compound & space group & case & theory & remark & ²⁹Si Fermi contact term [MHz] & axial spin-dipolar term b of the ²⁹Si A-tensor (A∥ = a$_{iso}$ + 2b) [MHz] \\
\hline
diamond cubic Si & Fd-3m & Sb on Si's site next to Zn on Si's site, charge 0, spin 1/2, about Cs symmetry, nucleus: Si with 1 Zn at 2.32 Å and 3 Si at 2.33 to 2.34 Å, 4.01 Å from the atom with the most spin & hybrid DFT (HSE06) & probably depends on the cell's size; rough, as it's sensitive to the k-mesh; the isotropic part lacks core polarization & 10.9 & -1.10 \\
3C-SiC & F-43m & vacancy of C, 3C polytype, charge +1, spin 1/2, about Cs symmetry, nucleus: Si with 4 C at 1.87 to 1.88 Å, 4.5 Å from the atom with the most spin, mean of 4 alike & PBEsol on HSE06 geometries & not a gapped ground state in this method; the isotropic part lacks core polarization & -4.00 & -0.39 \\